intermetallic ZrRhPdGa (I-4m2, tetragonal) by r²SCAN => reflectance at 450 nm 52 %, reflectance at 550 nm 54 %, reflectance at 633 nm 52 %, reflectance at 650 nm 52 %
intermetallic La2Ag3Al4Sn (P-4m2, tetragonal) by r²SCAN => reflectance at 450 nm 55 %, reflectance at 550 nm 54 %, reflectance at 633 nm 58 %, reflectance at 650 nm 59 %
intermetallic Au3Zn13 (Amm2, orthorhombic) by r²SCAN => reflectance at 450 nm 81 %, reflectance at 550 nm 85 %, reflectance at 633 nm 87 %, reflectance at 650 nm 87 %
PdRh2Te6 (palladium rhodium telluride) (C2/m, monoclinic) by r²SCAN+rVV10 => reflectance at 450 nm 56 %, reflectance at 550 nm 57 %, reflectance at 633 nm 53 %, reflectance at 650 nm 53 %
intermetallic Sc3Pt2 (R-3, rhombohedral) by r²SCAN => reflectance at 450 nm 40 %, reflectance at 550 nm 51 %, reflectance at 633 nm 57 %, reflectance at 650 nm 58 %
intermetallic SrPdZnSn2 (P4/nmm, tetragonal) by r²SCAN => reflectance at 450 nm 47 %, reflectance at 550 nm 43 %, reflectance at 633 nm 58 %, reflectance at 650 nm 59 %
intermetallic HfMo7 (Im-3m, cubic) by r²SCAN => reflectance at 450 nm 61 %, reflectance at 550 nm 62 %, reflectance at 633 nm 63 %, reflectance at 650 nm 63 %
intermetallic Ti5Ru4Zn (P4/mmm, tetragonal) by r²SCAN => reflectance at 450 nm 60 %, reflectance at 550 nm 58 %, reflectance at 633 nm 58 %, reflectance at 650 nm 57 %
intermetallic Ru6GaAl5 (Immm, orthorhombic) by r²SCAN => reflectance at 450 nm 35 %, reflectance at 550 nm 22 %, reflectance at 633 nm 63 %, reflectance at 650 nm 72 %
intermetallic BaPtAg2In4 (R-3m, rhombohedral) by r²SCAN => reflectance at 450 nm 58 %, reflectance at 550 nm 62 %, reflectance at 633 nm 64 %, reflectance at 650 nm 63 %
La2RhSi (lanthanum rhodium silicide) (P2_1/m, monoclinic) by r²SCAN => reflectance at 450 nm 47 %, reflectance at 550 nm 47 %, reflectance at 633 nm 47 %, reflectance at 650 nm 48 %
Y4CuAg2Zn (R-3m) by r²SCAN => reflectance at 450 nm 34 %, reflectance at 550 nm 43 %, reflectance at 633 nm 47 %, reflectance at 650 nm 49 %
intermetallic ScCoIrAl (F-43m, cubic) by r²SCAN => reflectance at 450 nm 39 %, reflectance at 550 nm 46 %, reflectance at 633 nm 46 %, reflectance at 650 nm 47 %
Sr3Rh2Zn4 (C2/m) by r²SCAN => reflectance at 450 nm 57 %, reflectance at 550 nm 55 %, reflectance at 633 nm 54 %, reflectance at 650 nm 55 %
intermetallic Mg5Cu6Al (Immm, orthorhombic) by r²SCAN => reflectance at 450 nm 80 %, reflectance at 550 nm 78 %, reflectance at 633 nm 67 %, reflectance at 650 nm 66 %
Mg6ZnCrO8 (magnesium zinc chromium oxide) (P4/mmm, tetragonal) by r²SCAN+U => reflectance at 450 nm 7 %, reflectance at 550 nm 5 %, reflectance at 633 nm 4 %, reflectance at 650 nm 4 %